DFT results

r²SCAN+U gives Cu₆FeO₈ (Fm3̄m, cubic) (remark: not an altermagnet) a spin polarisation of a current along its best direction of 0.00 %, a largest altermagnetic splitting of 0.00 eV and a mean altermagnetic splitting of 0.000 eV.

r²SCAN+U predicts that K2NiF4-type Sr₂VO₄ (remark: not an altermagnet) has a spin polarisation of a current along its best direction of 0.00 %, a largest altermagnetic splitting of 0.00 eV and a mean altermagnetic splitting of 0.000 eV.

r²SCAN+U gives Sr₃Cr₂O₇ (I4/mmm, tetragonal) (remark: not an altermagnet) a spin polarisation of a current along its best direction of 0.00 %, a largest altermagnetic splitting of 0.00 eV and a mean altermagnetic splitting of 0.000 eV.

r²SCAN gives CaCoRu₂B₂ (Cmmm, orthorhombic) (remark: not an altermagnet) a spin polarisation of a current along its best direction of 0.00 %, a largest altermagnetic splitting of 0.00 eV and a mean altermagnetic splitting of 0.000 eV.

r²SCAN+U gives NiWO4 (P2/c) (remark: not an altermagnet) a spin polarisation of a current along its best direction of 0.00 %, a largest altermagnetic splitting of 0.00 eV and a mean altermagnetic splitting of 0.000 eV.

r²SCAN gives Y3Fe4Al2 (P-1) (remark: not an altermagnet) a spin polarisation of a current along its best direction of 0.00 %, a largest altermagnetic splitting of 0.00 eV and a mean altermagnetic splitting of 0.000 eV.

r²SCAN gives antiperovskite tetramanganese nitride (remark: not an altermagnet) a spin polarisation of a current along its best direction of 0.00 %, a largest altermagnetic splitting of 0.00 eV and a mean altermagnetic splitting of 0.000 eV.

r²SCAN predicts that B2 MnNi (remark: not an altermagnet) has a spin polarisation of a current along its best direction of 0.00 %, a largest altermagnetic splitting of 0.00 eV and a mean altermagnetic splitting of 0.000 eV.

r²SCAN gives Mn₃Ga₂O₈ (C2/m, monoclinic) (remark: not an altermagnet) a spin polarisation of a current along its best direction of 0.00 %, a largest altermagnetic splitting of 0.00 eV and a mean altermagnetic splitting of 0.000 eV.

r²SCAN+U gives nickel metaphosphate (NiP₂O₆) (C2/c, monoclinic) (remark: not an altermagnet) a spin polarisation of a current along its best direction of 0.00 %, a largest altermagnetic splitting of 0.00 eV and a mean altermagnetic splitting of 0.000 eV.

r²SCAN gives spinel MnRh₂O₄ (remark: not an altermagnet) a spin polarisation of a current along its best direction of 0.00 %, a largest altermagnetic splitting of 0.00 eV and a mean altermagnetic splitting of 0.000 eV.

r²SCAN predicts that orthorhombic gallium ferrite (Pna2₁, orthorhombic) (remark: not an altermagnet) has a spin polarisation of a current along its best direction of 0.00 %, a largest altermagnetic splitting of 0.00 eV and a mean altermagnetic splitting of 0.000 eV.

r²SCAN gives Fe₃Co₄Ge₂ (P3̄m1, trigonal) (remark: not an altermagnet) a spin polarisation of a current along its best direction of 0.00 %, a largest altermagnetic splitting of 0.00 eV and a mean altermagnetic splitting of 0.000 eV.

r²SCAN+U predicts that SrV3O9 (C2221) (remark: not an altermagnet) has a spin polarisation of a current along its best direction of 0.00 %, a largest altermagnetic splitting of 0.00 eV and a mean altermagnetic splitting of 0.000 eV.

r²SCAN+U predicts that hexavanadium tridecaoxide (V₆O₁₃) (C2/m, monoclinic) (remark: not an altermagnet) has a spin polarisation of a current along its best direction of 0.00 %, a largest altermagnetic splitting of 0.00 eV and a mean altermagnetic splitting of 0.000 eV.

r²SCAN predicts that Mn₃Fe₂ (R3̄m, rhombohedral) (remark: not an altermagnet) has a spin polarisation of a current along its best direction of 0.00 %, a largest altermagnetic splitting of 0.00 eV and a mean altermagnetic splitting of 0.000 eV.

r²SCAN+U gives BaCuB2O5 (C2) (remark: not an altermagnet) a spin polarisation of a current along its best direction of 0.00 %, a largest altermagnetic splitting of 0.00 eV and a mean altermagnetic splitting of 0.000 eV.

r²SCAN predicts that La₃Ni₁₃B₂ (P6/mmm, hexagonal) (remark: not an altermagnet) has a spin polarisation of a current along its best direction of 0.00 %, a largest altermagnetic splitting of 0.00 eV and a mean altermagnetic splitting of 0.000 eV.

r²SCAN+U predicts that CuMnTeO₆ (Pc, monoclinic) (remark: not an altermagnet) has a spin polarisation of a current along its best direction of 0.00 %, a largest altermagnetic splitting of 0.00 eV and a mean altermagnetic splitting of 0.000 eV.

r²SCAN gives Fe₂Co₃ (I4/mmm, tetragonal) (remark: not an altermagnet) a spin polarisation of a current along its best direction of 0.00 %, a largest altermagnetic splitting of 0.00 eV and a mean altermagnetic splitting of 0.000 eV.

r²SCAN gives Eu₂OsH₆ (Fm3̄m, cubic) (remark: not an altermagnet) a spin polarisation of a current along its best direction of 0.00 %, a largest altermagnetic splitting of 0.00 eV and a mean altermagnetic splitting of 0.000 eV.

r²SCAN gives V₄SiSe₄S₄ (F4̄3m, cubic) (remark: not an altermagnet) a spin polarisation of a current along its best direction of 0.00 %, a largest altermagnetic splitting of 0.00 eV and a mean altermagnetic splitting of 0.000 eV.

r²SCAN predicts that Sr₂La₂MgMnO₈ (Pmm2, orthorhombic) (remark: not an altermagnet) has a spin polarisation of a current along its best direction of 0.00 %, a largest altermagnetic splitting of 0.00 eV and a mean altermagnetic splitting of 0.000 eV.

r²SCAN gives SrLaZnRuO₆ (Pc, monoclinic) (remark: not an altermagnet) a spin polarisation of a current along its best direction of 0.00 %, a largest altermagnetic splitting of 0.00 eV and a mean altermagnetic splitting of 0.000 eV.

r²SCAN+U predicts that Ni₂V₄O₉ (Cc, monoclinic) (remark: not an altermagnet) has a spin polarisation of a current along its best direction of 0.00 %, a largest altermagnetic splitting of 0.00 eV and a mean altermagnetic splitting of 0.000 eV.

r²SCAN gives Fe8Ga (R-3) (remark: not an altermagnet) a spin polarisation of a current along its best direction of 0.00 %, a largest altermagnetic splitting of 0.00 eV and a mean altermagnetic splitting of 0.000 eV.

r²SCAN gives L12 Fe₃Ga (remark: not an altermagnet) a spin polarisation of a current along its best direction of 0.00 %, a largest altermagnetic splitting of 0.00 eV and a mean altermagnetic splitting of 0.000 eV.

r²SCAN+U gives Al2VF9 (P-3m1) (remark: not an altermagnet) a spin polarisation of a current along its best direction of 0.00 %, a largest altermagnetic splitting of 0.00 eV and a mean altermagnetic splitting of 0.000 eV.

r²SCAN+U predicts that K2Ni3F8 (C2/m) (remark: not an altermagnet) has a spin polarisation of a current along its best direction of 0.00 %, a largest altermagnetic splitting of 0.00 eV and a mean altermagnetic splitting of 0.000 eV.

r²SCAN gives Ni4Ir3 (I4/mmm) (remark: not an altermagnet) a spin polarisation of a current along its best direction of 0.00 %, a largest altermagnetic splitting of 0.00 eV and a mean altermagnetic splitting of 0.000 eV.

r²SCAN gives Sr₂La₂Cr₃MoO₁₂ (C2/m, monoclinic) (remark: not an altermagnet) a spin polarisation of a current along its best direction of 0.00 %, a largest altermagnetic splitting of 0.00 eV and a mean altermagnetic splitting of 0.000 eV.

r²SCAN+U predicts that A-site-ordered perovskite YCu₃Mn₄O₁₂ (remark: not an altermagnet) has a spin polarisation of a current along its best direction of 0.00 %, a largest altermagnetic splitting of 0.00 eV and a mean altermagnetic splitting of 0.000 eV.